Task: estimate the r2SCAN result for Cu2SnSeS2 (Cmc21).
Answer: number of electrons in occupied 3d states per Cu atom 9.7, normalized first moment of the occupied Cu 3d projected density of states about EF -2.18 eV, number of electrons in occupied 5s states per Sn atom 1.3, normalized first moment of the occupied Sn 5s projected density of states about EF -8.98 eV, number of electrons in occupied 5p states per Sn atom 2.0 and number of electrons in occupied 4p states per Se atom 4.6

Q: What does r2SCAN+rVV10 give for tetragonal thallium monosulfide (I4/mcm)?
A: The splitting of the top two valence bands is 1.20 eV.